crystal	symmetry	system	functional	remark	result
diamond cubic silicon	-	Fe in an interstitial position, charge +1, spin 3/2, about C3v symmetry, nucleus: Fe with 10 Si at 2.42 to 2.80 Å, part of the defect and with the most spin	HSE06	transition-metal guests' couplings missed their lab check; the orbital term is left out, and may be large	⁵⁷Fe principal HFCC (least of the three by magnitude) -9.99 MHz; principal component of the ⁵⁷Fe hyperfine tensor (second largest in magnitude) -16.8 MHz; largest-magnitude principal value of the ⁵⁷Fe hyperfine tensor -16.8 MHz; ⁵⁷Fe Fermi contact hyperfine term due to core spin polarization -29.9 MHz
the gas-phase dissociative ionization e⁻ + GeH2(tBu) → GeH(tBu) + H⁺ + 2 e⁻	-	-	r2SCAN-D4//ωB97X-D3(BJ)	not checked against measurements	reaction threshold energy from thermochemistry at 0 K 16.18 eV
isolated Na⁰–Ag⁰ atom pair	-	lowest-energy electronic solution found	scalar-relativistic r2SCAN	-	energy spacing of the two most stable electronic configurations identified at an interatomic distance of 0.5 Å 0.57 eV; energy spacing of the two most stable electronic configurations identified at an interatomic distance of 0.8 Å 0.95 eV; energy spacing of the two most stable electronic configurations identified at an interatomic distance of 0.9 Å 0.52 eV; energy spacing of the two most stable electronic configurations identified at an interatomic distance of 1 Å 0.05 eV; energy spacing of the two most stable electronic configurations identified at an interatomic distance of 1.1 Å 0.24 eV; energy spacing of the two most stable electronic configurations identified at an interatomic distance of 1.2 Å 0.75 eV
gaseous Zr(MeCp)(OMe)	-	name: methoxo(methylcyclopentadienyl)zirconium	r2SCAN-D4//ωB97X-D3(BJ)	the singlet is spin-contaminated, so the true gap is probably about twice this	singlet–triplet electronic energy gap (E_S − E_T) 0.15 eV
a free-standing (101) film of 3 cation layers cut from tetragonal (P42/nmc) HfO2	-	indexed on a 3.6 × 3.6 × 5.2 Å cell, with 4 H2O taken up on each face per 45 Å² cell	r2SCAN+rVV10	not checked against measurements	bulk energy of the parent phase with respect to monoclinic P21/c bulk 127.8 meV per cation
gaseous SiH(NMe2)	-	name: (dimethylamido)hydridosilicon	binary-encounter-Bethe (BEB) theory on Hartree-Fock orbitals with an ωB97M-V threshold	not checked against measurements	electron-impact ionization rate constant (Maxwellian EEDF, T_e = 2 eV) 6.1e-16 m³/s; electron-impact ionization rate constant (Maxwellian EEDF, T_e = 3 eV) 3.8e-15 m³/s; electron-impact ionization rate constant (Maxwellian EEDF, T_e = 5 eV) 2e-14 m³/s; electron-impact ionization rate constant (Maxwellian EEDF, T_e = 10 eV) 9e-14 m³/s
gaseous IrOI2	-	name: diiodooxoiridium	binary-encounter-Bethe (BEB) theory on Hartree-Fock orbitals with an ωB97M-V threshold	not checked against measurements; Hartree-Fock's electronic state may differ from DFT's	maximum of the total ionization cross section σ_ion(E) for electron collisions 15.2 Å²; incident electron energy at maximum ionization cross section 66 eV
Σ3 (11-1)/(-1-15) asymmetric tilt grain boundary about [1-10] in NiAl (CsCl structure)	-	-	PBEsol	not checked against measurements	interfacial work of separation 4.10 J m⁻²
InGaZnO4 in the amorphous phase	-	O atom (bonded to 1 Ga and 3 Zn; 3.99 Å from the defect) at an O vacancy holding two H (charge 0; as two H on metals; the missing O was bonded to 3 In and 1 Zn; nearest metals In at 1.8 Å, Zn at 2.0 Å, In at 2.2 Å, In at 2.6 Å and Ga at 3.5 Å)	LAK on r2SCAN geometries	such values missed their lab check; a learned potential made the glass; includes a lasting rearrangement of the glass	¹⁷O quadrupole coupling constant (C_Q) -3.31 MHz
an O vacancy near the interface of amorphous Al2O3 on amorphous InGaZn4O7	-	6.7 Å into the amorphous InGaZn4O7 from interface 2, at a site bonded to 1 Ga + 1 In + 1 Zn	HSE06	one site in one model; the glass itself may hold the carrier; not converged with the cell's size; a lower structure may be missing; this method missed its lab check; includes rebonding	offset ΔQ of the potential energy minima in the configuration coordinate diagram, +2/0 18.7 amu^½ Å
gaseous IrMe2⁻	-	singlet, anion of: dimethyliridium	ωB97X-D3(BJ)	a ground state's spin is unsure	stockholder (Hirshfeld) charge on Ir -0.41 e; Hirshfeld charge per methyl ligand -0.30 e
O at a Σ = 13 (510)[001] symmetric tilt GB in face-centred cubic Cu	-	solute coverage of one atom per 0.98 nm²	RPBE	only its sign in r2SCAN was checked against measurements	Rice-Wang change in work of separation per solute atom, solute left in its as-cleaved position (negative if embrittling) -0.89 eV
Si0.5Ge0.5(100)-(2×1), with one H on each dimer atom, then modified (added HF: 0.8 per nm²)	-	recoil ejection of H from the surface, kick along the outward normal to the H atom, which has 1 H-Ge bond to the surface and is outermost, 1.22 nm² cell at 0 K	RPBE on r2SCAN geometries	not checked against measurements	E_removal (neutral H to infinite separation, unrelaxed) 2.95 eV
gas-phase dissociation Ru(EtCp)Me → Ru(EtCp) + CH3	-	-	B2GP-PLYP-D3(BJ)//ωB97X-D3(BJ)	not checked against measurements	energy required to break the bond at T = 0 K 3.02 eV
hydroxylated monoclinic ZrO2(-111), with 4.5 bridging OH per nm²	-	reaction [C5H7O2]* + Ru(tmm)(CO)3 → [C5H7O2]Ru(tmm)(CO)2* + CO (Ru(tmm)(CO)3 = tricarbonyl(trimethylenemethane)ruthenium) at a full inhibitor layer of acetylacetone (enol) (bound by Hacac + OH* → C5H7O2* + H2O; 3.0 per nm²), 1.33 nm² cell, gas at 10 Pa	transition-state theory on ωB97M-V//r2SCAN+rVV10	not checked against measurements; from a constrained structure, not a true saddle; the final products' energy is unknown; with estimated vibrations	log10 of the net rate per site in s⁻¹ at 150 °C, ignoring competing reactions -55.5; log10 of the net rate per site in s⁻¹ at 250 °C, ignoring competing reactions -45.0; log10 of the net rate per site in s⁻¹ at 350 °C, ignoring competing reactions -37.8
a-Ga-Zn-O (cation ratio Ga:Zn = 5:1)	-	O atom (bonded to 3 Ga and 1 Zn; 2.14 Å from the defect) at an O vacancy holding two H (charge 0; as two H on metals; the missing O was bonded to 3 Ga; nearest metals Ga at 1.6 Å, Ga at 2.0 Å, Ga at 2.1 Å, Ga at 3.5 Å and Ga at 3.5 Å)	r²SCAN	such values missed their lab check; a learned potential made the glass	¹⁷O quadrupole coupling constant (C_Q) 2.19 MHz; asymmetry parameter η of the electric field gradient tensor 0.65
bare W(110) slab	-	reaction Hf(OtBu)4 → Hf(OtBu)3* + OtBu* (Hf(OtBu)4 = tetrakis(tert-butoxo)hafnium) at a full inhibitor layer of pyridine (bound by pyridine → C5H4N* + ½ H2; 4.7 per nm²), less one molecule per cell,, in-plane cell area 1.48 nm²	r2SCAN+rVV10	not checked against measurements; from a constrained structure, not a true saddle; the inhibitors move aside, over an unknown barrier	TS energy relative to separated reactants 2.01 eV; E_a from the adsorbed state 3.40 eV; ΔE_TS, inhibited minus uninhibited surface, each at its best site 4.91 eV
(0001)-oriented GaN with +1.5% in-plane lattice strain and an otherwise H-covered surface	-	reaction NH3(g) + CH3* → NH2* + CH4(g) (exchange with a surface group; the molecule's H atom bonds to the surface group's C atom, and the rest of the molecule stays on the surface) at a surface Ga atom, 0.75 ML H coverage, H on an adjacent Ga, 1.08 nm² surface cell	transition-state theory on HSE06-D3(BJ)//r2SCAN+rVV10	not checked against measurements	log10 of the rate in s⁻¹ per unoccupied site for gas-phase reactant at 1 Torr crossing the barrier at 700 °C 3.8; log10 of the rate in s⁻¹ per unoccupied site for gas-phase reactant at 1 Torr crossing the barrier at 900 °C 3.5; log10 of the rate in s⁻¹ per unoccupied site for gas-phase reactant at 1 Torr crossing the barrier at 1100 °C 3.4; log10 k (s⁻¹) for barrier crossing from the adsorbed state, 700 °C 5.6; log10 k (s⁻¹) for barrier crossing from the adsorbed state, 900 °C 6.9; log10 k (s⁻¹) for barrier crossing from the adsorbed state, 1100 °C 7.8
decomposition SiClF* → SiF* + Cl* over Si-terminated IrSi(011), indexed with b < a < c	-	-	r2SCAN+rVV10//rev-vdW-DF2	not checked against measurements	surface reaction energy ΔE, each adsorbate in its own cell 0.06 eV
Y2Ni2In	P4/mbm	r2SCAN structure	r2SCAN + Boltzmann transport with a constant relaxation time	this method missed its lab check on Hall coefficients for a constant mean free path; a component's sign depends on the scattering that is assumed	ordinary R_H at 295 K (H ∥ a, low-field limit, negative if electron-like) -0.923 ×10⁻¹⁰ m³/C; 295 K low-field ordinary Hall coefficient (B along c, electrons negative, holes positive) -1.87 ×10⁻¹⁰ m³/C; ordinary ⟨R_H⟩ (295 K, B → 0, orientation average) -1.24 ×10⁻¹⁰ m³/C
alpha-quartz silica	-	Cu in an interstitial position complexed with Sn incorporated on the Si sublattice, charge +1, atom: Sn with 4 O at 1.89 to 1.99 Å, part of the defect	PBEsol ΔSCF on r2SCAN geometries	such values missed their lab check, which had only other elements	Sn 3d BE shift referenced to the tin-on-silicon defect with charge 0 1.04 eV
Sc-doped polar orthorhombic ZrO2 (Pca2₁) with Sc on 6.25% of cation sites and charge-compensating vacancies on 1.56% of O sites	-	(001)-oriented film at +1% biaxial strain, single Zr30Sc2O63 special quasirandom structure	r2SCAN+rVV10	-	density 5.790 g/cm³; effective polar phonon frequency 295 1/cm
Ru(0001) with one hcp-bound O atom per four top-layer Ru atoms (2×2 periodicity)	-	O atom (bonded to N) of intact adsorbed N2O, adsorption density 0.99 nm⁻²	PBEsol ΔSCF on r2SCAN+rVV10 geometries	at best metastable, as a reacted form is lower	O 1s core-level binding energy relative to E_F (calibrated against one experimental peak) 533.38 eV
gaseous RuF3	-	name: ruthenium trifluoride	binary-encounter-Bethe (BEB) theory on Hartree-Fock orbitals with an ωB97M-V threshold	not checked against measurements; Hartree-Fock's electronic state may differ from DFT's	maximum of the total ionization cross section σ_ion(E) for electron collisions 6.84 Å²; incident electron energy at maximum ionization cross section 117 eV